Calculated properties

(11-20)-oriented ordered ZnS0.25Se0.75 surface [P3m1], 3.9 Å thick by HISS → computed band gap E_g 4.25 eV